First-principles data

I41/amd In2S3(001) on P43212 SiO2(001) / r²SCAN+rVV10 / shortest distance across: 2.03 Å / interface dipole: -1.34 eV
interface of ZnS₀.₁₂₅Te₀.₈₇₅ with CdS₀.₈₇₅Te₀.₁₂₅ on InP(001) / HSE06 + spin-orbit coupling / electron barrier from the first layer into the second: -1.269 eV / hole barrier from the first layer into the second: 0.946 eV / calculated first layer's gap: 1.949 eV / calculated second layer's gap: 1.626 eV